Computed values

DFT-PBEsol predicts that the (010) face of ScHf2Zr3N6 (C2/m, monoclinic) (film 9.6 angstroms in thickness) has a surface energy γ of 3.11 J/m^2.
DFT-HSE06 predicts that the (100) face of Mg2Ir2Si (P4/mbm, tetragonal) (film 12.2 angstroms in thickness) (remark: doubtful: it includes the strain energy of another functional's geometry) has a surface energy γ of 2.00 J/m^2.
PET-OMat-S (machine-learned potential) gives the (001) face of IrCo2 (C2/m, monoclinic) (film 11.6 angstroms in thickness) a surface energy γ of 2.29 J/m^2.
vdW-DF3-opt1 gives the (010) face of PdZn5 (Amm2, orthorhombic) (film 8.4 angstroms in thickness) (remark: doubtful: it includes the strain energy of another functional's geometry) a surface energy γ of 1.13 J/m^2.
DFT-r2SCAN gives the (101) face of Rh5Cu (P4/mmm, tetragonal) (film 10.4 angstroms in thickness) a surface energy γ of 2.42 J/m^2.
DFT-HSE06 predicts that the (110) face of MgZr4Zn (P4/mmm, tetragonal) (film 6.6 angstroms in thickness) (remark: doubtful: it includes the strain energy of another functional's geometry) has a surface energy γ of 1.62 J/m^2.
DFT-r2SCAN gives the (10-10) face of ZrTaAlC (P6_3mc, hexagonal) (film 10.9 angstroms in thickness) a surface energy γ of 2.73 J/m^2.
DFT-PBEsol predicts that the (110) face of WMo2Cr (P4/mmm, tetragonal) (film 8.7 angstroms in thickness) has a surface energy γ of 3.22 J/m^2.
EAM (force field) predicts that the (0001) surface of Mg2CuAl (P63/mmc) (12.6 Å film) has a surface energy γ of 0.50 J/m^2.
DFT-r2SCAN gives the (100) face of BaAuSn3 (I4mm, tetragonal) (film 7.5 angstroms in thickness) a surface energy γ of 0.51 J/m^2.
r2SCAN+rVV10 predicts that the (100) face of Ru2Ni3Al5 (Cmmm, orthorhombic) (film 6.1 angstroms in thickness) (remark: doubtful: it includes the strain energy of another functional's geometry) has a surface energy γ of 2.43 J/m^2.
SevenNet-0 (machine-learned potential) predicts that the (010) face of Ir5RhAl6 (Cmmm, orthorhombic) (film 19.0 angstroms in thickness) has a surface energy γ of 1.72 J/m^2.
DFT-PBEsol predicts that the (100) surface of RbLiSe (P4/nmm) (16.0 Å film) has a surface energy γ of 0.38 J/m^2.
DFT-r2SCAN gives the (100) face of MgLaGa2Al (I-4m2, tetragonal) (film 10.8 angstroms in thickness) a surface energy γ of 1.11 J/m^2.
SevenNet-l3i5 (machine-learned potential) predicts that the (11-20) face of SrMg2P2 (P-3m1, trigonal) (film 8.6 angstroms in thickness) has a surface energy γ of 0.76 J/m^2.
MACE-MPA-0 (machine-learned potential) gives the (11-20) face of delafossite ScAgO2 (film 9.6 angstroms in thickness) a surface energy γ of 0.93 J/m^2.
DFT-PBEsol predicts that the (110) face of IrCoGe2 (P4/mmm, tetragonal) (film 8.2 angstroms in thickness) has a surface energy γ of 0.84 J/m^2.
BEEF-vdW gives the (11-20) face of RuAgCu2 (P3m1, trigonal) (film 6.6 angstroms in thickness) (remark: doubtful: it includes the strain energy of another functional's geometry) a surface energy γ of 1.31 J/m^2.
r2SCAN+rVV10 predicts that the (100) face of TaRh (Pmma, orthorhombic) (film 6.8 angstroms in thickness) (remark: doubtful: it includes the strain energy of another functional's geometry) has a surface energy γ of 2.82 J/m^2.
DFT-HSE06 gives the (110) face of Al2GeS (I-42d, tetragonal) (film 5.9 angstroms in thickness) (remark: doubtful: it includes the strain energy of another functional's geometry) a surface energy γ of 0.79 J/m^2.
MACE-MPA-0 (machine-learned potential) gives the (11-20) face of Y4N3 (R-3m, rhombohedral) (film 6.9 angstroms in thickness) a surface energy γ of 1.40 J/m^2.
DFT-r2SCAN predicts that the (110) face of K2SnBr4 (C2/m, monoclinic) (film 8.1 angstroms in thickness) has a surface energy γ of 0.12 J/m^2.
SevenNet-0 (machine-learned potential) gives the (11-20) face of YSc2N (R-3m, rhombohedral) (film 4.9 angstroms in thickness) a surface energy γ of 1.13 J/m^2.
MACE-MPA-0 (machine-learned potential) predicts that the (100) face of MgCd2S2Se (Imm2, orthorhombic) (film 10.4 angstroms in thickness) has a surface energy γ of 0.37 J/m^2.
DFT-r2SCAN gives the (111) face of L12 uranium trialuminide (film 9.7 angstroms in thickness) (remark: not the ground state; doubtful) a surface energy γ of 1.51 J/m^2.
MACE-MPA-0 (machine-learned potential) gives the (010) face of In2TeMoO8 (Cmmm, orthorhombic) (film 10.4 angstroms in thickness) a surface energy γ of 0.54 J/m^2.
HSEsol gives the (010) face of Ti2WCo3Ge3 (Amm2, orthorhombic) (film 15.7 angstroms in thickness) (remark: doubtful: it includes the strain energy of another functional's geometry) a surface energy γ of 2.09 J/m^2.
DFT-r2SCAN predicts that the (110) face of PtAu4Ag (Cmc2_1, orthorhombic) (film 8.4 angstroms in thickness) has a surface energy γ of 1.13 J/m^2.
MACE-MPA-0 (machine-learned potential) gives the (010) face of Ca2PdCuAl4 (Amm2, orthorhombic) (film 10.4 angstroms in thickness) a surface energy γ of 1.05 J/m^2.
SevenNet-l3i5 (machine-learned potential) predicts that the (10-10) surface of YbMgSn (P-62m) (19.5 Å film) has a surface energy γ of 0.72 J/m^2.
DFT-r2SCAN gives the (110) face of Ti3Se4 (C2/m, monoclinic) (film 13.3 angstroms in thickness) a surface energy γ of 0.75 J/m^2.
PET-OMAD-S (machine-learned potential) predicts that the (100) surface of Sc5SeS5 (C2/m) (5.5 Å film) has a surface energy γ of 1.67 J/m^2.